{"compound": "tetragonal ordered Ta0.75Nb0.25Co2", "space_group": "P-4m2", "method": "r2SCAN", "density of states within about 0.4 eV of the Fermi level [states/eV per atom]": 1.002, "spin polarisation near the Fermi level [%]": 3.62, "largest spin moment on one atom [μB]": 1.528}
{"compound": "monoclinic indium gallium antimonide (In2GaSb3)", "space_group": "P21", "system": "Cd_Ga, site fraction 1/4", "method": "BEEF-vdW", "remark": "doubtful: it includes the strain energy of another functional's geometry", "substitution energy [eV]": 0.54}